DFT results

At the HSE06 level, Bi3SbTe6 (P2_1/m, #11) shows a theoretical lowest direct bandgap of 0.98 eV, a theoretical SOC-corrected band gap of 0.54 eV, a crystallographic density D_x of 6.89 g/cm^3 and an E_compound − E_competing phases of 32 meV per atom.